Formula & Symmetry & Functional & Energy of mixing ΔE$_{mix}$ (reference states: MgCN$_2$ and CaCN$_2$, both in space group R$\bar{3}$m) [meV/atom] \\
\hline
monoclinic MgCaC$_2$N$_4$ & No. 10 & PET-OMAD-S (machine-learned potential) & 20.96 \\